Calculated properties

r2SCAN+rVV10 gives the etch step (*N)2(*NH)SnF + HCl(g) → (*N)2SnClF···*NH2 (HCl adding across the Sn-N back bond (to *NH); Sn in place of the reacting Si atom) on β-phase Si3N4 (0001) surface functionalized with NH2 at 6.0 groups/nm² and NH at 6.0 groups/nm² (1.50 nm² slab model) a slab HOMO energy vs. vacuum before the reaction step of -4.54 eV, a LUMO level of the slab before the etch step (E_vac = 0) of -0.92 eV, a vacuum-referenced energy of the slab's highest occupied state after reaction and desorption of any volatile product of -4.93 eV and a vacuum-referenced energy of the slab's lowest unoccupied state after reaction and desorption of any volatile product of -1.72 eV.
r2SCAN+rVV10 gives the reaction O-H* + O-Ta(NtBu)(NMe2)2* → (O)2Ta(NtBu)(NMe2)* + HNMe2 (later ligand exchange; following O-H* + Ta(NtBu)(NMe2)3 → O-Ta(NtBu)(NMe2)2* + HNMe2; the grafted Ta is bonded to one O of the surface) on amorphous SiO2 surface with 4.1 OH groups per square nanometer (lateral cell size 1.45 nm²) (remark: may be largely strain; one patch of a glass that a learned potential made) a vacuum-referenced highest occupied level of the reacted slab once any volatile product has desorbed of -5.97 eV, an E_LUMO − E_vac of the slab after reaction, with any gaseous byproduct removed of -1.63 eV and an outward dipole moment change Δμ per cell after the reaction step, relative to the surface before it, excluding any gas-phase product of -0.23 e Å.
r2SCAN+rVV10 predicts that the reaction AsH* → As* + H* (decomposition of an adsorbed fragment; the group's H moves to a surface Ge atom that is bonded to its site) bridging neighbouring atoms of two dimers in one row (Ge and Ge) on Si(001)-2×1 surface terminated by a top layer of Ge, otherwise free of adsorbates (lateral cell size 2.36 nm²) (remark: its k-points omit Γ, so the gap may be too wide) has a slab HOMO energy vs. vacuum before reaction of -5.22 eV and a vacuum-aligned lowest empty level of the slab before the surface reaction of -4.49 eV.
r2SCAN+rVV10 gives the reaction Si-H* + InMe3 → Si-InMe2* + CH4 (ligand exchange on a hydrogen-ended surface) on 4H-SiC(0001) with one hydrogen atom on every top Si atom (lateral cell size 0.98 nm²) (remark: on the hexagonally stacked one of this polytype's two terraces) a slab HOMO energy vs. vacuum before reaction of -6.13 eV, a vacuum-aligned lowest empty level of the slab before the surface reaction of -3.29 eV and a μ_z(TS) − μ_z(initial surface) per cell with z pointing out of the surface of 0.28 e Å.
r2SCAN+rVV10 gives the etch step (*Si)(*SiH)SiF2 + HF(g) + HF(g) → (*Si)SiF3 + *SiH2 + HF(g) (HF breaking the Si-Si chain bond, with a second HF as the proton's relay; once the site has reacted with 1 HF) on Si(110) surface with each topmost Si atom bonded to one H atom (1.25 nm² slab model) (remark: its k-points omit Γ, so the gap may be too wide) a slab HOMO energy vs. vacuum before the reaction step of -5.50 eV and a LUMO level of the slab before the etch step (E_vac = 0) of -3.45 eV.
r2SCAN+rVV10 predicts that the reaction O-H* + Ti(OMe)4 → O-Ti(OMe)3* + MeOH (first ligand exchange) on hydroxylated Al2O3(0001) of the α phase, with 15.3 bridging OH groups per nm² (lateral cell size 1.37 nm²) has a slab HOMO energy vs. vacuum before reaction of -5.57 eV, a vacuum-aligned lowest empty level of the slab before the surface reaction of -0.60 eV and a μ_z(TS) − μ_z(initial surface) per cell with z pointing out of the surface of -0.31 e Å.
r2SCAN+rVV10 gives the reaction O-H* + (O)2Zr(NMe2)2* → (O)3Zr(NMe2)* + HNMe2 (later ligand exchange; following O-H* + Zr(NMe2)4 → O-Zr(NMe2)3* + HNMe2 and then O-H* + O-Zr(NMe2)3* → (O)2Zr(NMe2)2* + HNMe2; the grafted Zr is bonded to three O of the surface) on hydroxylated monoclinic HfO2(001), with 7.6 bridging OH per nm² (lateral cell size 1.06 nm²) a slab HOMO energy vs. vacuum before reaction of -5.07 eV, a vacuum-aligned lowest empty level of the slab before the surface reaction of -1.59 eV and a μ_z(TS) − μ_z(initial surface) per cell with z pointing out of the surface of -0.40 e Å.
r2SCAN+rVV10 predicts that the etch step (*Ge)SiI3 + HF(g) → *GeH + SiI3F(g) (HF breaking the last Si-Ge back bond) on Ge(111) surface with each topmost Ge atom bonded to one H atom (1.25 nm² slab model) (remark: its k-points omit Γ, so the gap may be too wide) has a slab HOMO energy vs. vacuum before the reaction step of -4.91 eV, a LUMO level of the slab before the etch step (E_vac = 0) of -3.42 eV and a vacuum-referenced energy of the slab's highest occupied state after reaction and desorption of any volatile product of -4.69 eV.